crystal & symmetry & method & result \\
\hline
WMoTe3Se & P3m1 & r2SCAN+rVV10 shifted to the HSE06 gap & ordinary refractive index at 589 nm 4.88; refractive index n in the crystallographic c direction at λ = 589 nm 3.86 \\
FeAl2SnO6 & P1 & r2SCAN+U shifted to the HSE06 gap & n (λ = 589 nm, E at 22° to c) 1.92; index of refraction at 36° to the a-axis for a wavelength of 589 nm 1.96; principal refractive index at 589 nm (16° from b) 1.98 \\
TlCrF₃ & P4/mbm, tetragonal & r2SCAN+U shifted to the HSE06 gap & ordinary refractive index at 589 nm 1.99; refractive index n in the crystallographic c direction at λ = 589 nm 1.87 \\
Cs₂NaCrH₆ & P-3m1, trigonal & r2SCAN shifted to the HSE06 gap & ordinary refractive index at 589 nm 1.68; refractive index n in the crystallographic c direction at λ = 589 nm 1.67 \\
Rb₃Bi₂NpS₆ & C2/m, monoclinic & r2SCAN+rVV10 shifted to the HSE06 gap & index of refraction at 589 nm for light polarized perpendicular to the ab-plane 2.46; index of refraction at 20° to the a-axis for a wavelength of 589 nm 2.69; principal refractive index at 589 nm (20° from b) 2.69 \\
BaGa₂I₄ & C2/m, monoclinic & r2SCAN+rVV10 shifted to the HSE06 gap & 589 nm index of refraction with vibration direction nearly normal to (001) 2.30; index of refraction at 4° to the a-axis for a wavelength of 589 nm 2.38; index of refraction along b at a wavelength of 589 nm 2.38 \\
Mg2FeTaO6 & P21/m & r2SCAN+U shifted to the HSE06 gap & index of refraction along b at a wavelength of 589 nm 2.15; index of refraction at 30° to the a-axis for a wavelength of 589 nm 2.15; n (λ = 589 nm, E at 30° to c) 2.18 \\
K₃Zn₂HF₆ & I4/mmm, tetragonal & r2SCAN shifted to the HSE06 gap & ordinary refractive index at 589 nm 1.50; refractive index n in the crystallographic c direction at λ = 589 nm 1.55 \\
CdFeCl₄ & I-4, tetragonal & r2SCAN+U+rVV10 shifted to the HSE06 gap & ordinary refractive index at 589 nm 1.81; refractive index n in the crystallographic c direction at λ = 589 nm 1.82 \\
Cs₂BaPaSe₄ & P2/m, monoclinic & r2SCAN+rVV10 shifted to the HSE06 gap & n (λ = 589 nm, E at 36° to c) 2.13; index of refraction along b at a wavelength of 589 nm 2.21; index of refraction at 19° to the a-axis for a wavelength of 589 nm 2.26 \\
copper sulfate (CuSO₄) & P-1, triclinic & r2SCAN shifted to the HSE06 gap & principal refractive index at 589 nm (28° from b) 1.69; index of refraction at 50° to the a-axis for a wavelength of 589 nm 1.70; n (λ = 589 nm, E at 36° to c) 1.87 \\
actinium iodide (AcI₃) & P6₃/m, hexagonal & r2SCAN shifted to the HSE06 gap + spin-orbit coupling & ordinary refractive index at 589 nm 2.25; refractive index n in the crystallographic c direction at λ = 589 nm 2.29 \\
CaAl₂Si₂O₇(OH)₂·H₂O & Pnma, orthorhombic & r2SCAN shifted to the HSE06 gap & index of refraction along a at a wavelength of 589 nm 1.67; index of refraction along b at a wavelength of 589 nm 1.64; refractive index n in the crystallographic c direction at λ = 589 nm 1.65 \\
C₁₀H₈CuN₂O₆V₂ & P-1, triclinic & r2SCAN+rVV10 shifted to the HSE06 gap & principal refractive index at 589 nm (36° from b) 1.76; n (λ = 589 nm, E at 32° to c) 2.00; index of refraction at 45° to the a-axis for a wavelength of 589 nm 2.14 \\
LaHPo & P-6m2, hexagonal & r2SCAN shifted to the HSE06 gap + spin-orbit coupling & ordinary refractive index at 589 nm 3.67; refractive index n in the crystallographic c direction at λ = 589 nm 3.87 \\
potassium tricyanomethanide (KC₄N₃) & P-1, triclinic & r2SCAN shifted to the HSE06 gap & index of refraction at 24° to the a-axis for a wavelength of 589 nm 1.40; n (λ = 589 nm, E at 37° to c) 1.77; principal refractive index at 589 nm (12° from b) 1.80 \\
PaNpVO₆ & P-31c, trigonal & r2SCAN shifted to the HSE06 gap & ordinary refractive index at 589 nm 2.43; refractive index n in the crystallographic c direction at λ = 589 nm 2.35 \\
HgZr2Br4 & C2/m & r2SCAN+rVV10 shifted to the HSE06 gap & refractive index (589 nm, nearly ⊥ bc plane) 2.37; n (λ = 589 nm, E at 4° to c) 3.02; index of refraction along b at a wavelength of 589 nm 3.56 \\
CsKMoSe₄ & P2₁/m, monoclinic & r2SCAN+rVV10 shifted to the HSE06 gap & n (λ = 589 nm, E at 11° to c) 3.10; index of refraction at 28° to the a-axis for a wavelength of 589 nm 3.46; index of refraction along b at a wavelength of 589 nm 3.58 \\
Ce₂Te₄O₁₁ & C2/c, monoclinic & r2SCAN+U shifted to the HSE06 gap & n (λ = 589 nm, E at 46° to c) 1.94; index of refraction along b at a wavelength of 589 nm 2.07; index of refraction at 31° to the a-axis for a wavelength of 589 nm 2.15 \\
GaIrS & Pmn2₁, orthorhombic & r2SCAN shifted to the HSE06 gap + spin-orbit coupling & index of refraction along a at a wavelength of 589 nm 4.71; index of refraction along b at a wavelength of 589 nm 4.54; refractive index n in the crystallographic c direction at λ = 589 nm 4.53 \\
sodium barium orthovanadate (NaBaVO₄) & Cmcm, orthorhombic & r2SCAN shifted to the HSE06 gap & index of refraction along a at a wavelength of 589 nm 1.83; index of refraction along b at a wavelength of 589 nm 1.85; refractive index n in the crystallographic c direction at λ = 589 nm 1.87 \\
NaLiSe & Pnma, orthorhombic & r2SCAN shifted to the HSE06 gap & index of refraction along a at a wavelength of 589 nm 2.17; index of refraction along b at a wavelength of 589 nm 2.15; refractive index n in the crystallographic c direction at λ = 589 nm 2.17 \\
RbCeTe₂ & R-3m, rhombohedral & r2SCAN+rVV10 shifted to the HSE06 gap & ordinary refractive index at 589 nm 2.45; refractive index n in the crystallographic c direction at λ = 589 nm 2.28 \\